Cu2MgAl2Te5 (copper magnesium aluminum telluride) (C2, No. 5); r²SCAN with spin-orbit coupling; spin splitting at the conduction edge in r2SCAN 0.000 meV; Rashba coefficient of the conduction edge in r2SCAN 0.04 eV Å; valley splitting of the valence edge in r2SCAN 0.000 meV
Li2ZnGeSe4 (I-4, No. 82); r²SCAN with spin-orbit coupling; spin splitting at the conduction edge in r2SCAN 2 meV; Rashba coefficient of the conduction edge in r2SCAN 0.10 eV Å; share of the conduction edge's spins on one axis in r2SCAN 91 %; overall share of the conduction edge's spins on one axis in r2SCAN 49 %; valley splitting of the valence edge in r2SCAN 0.000 meV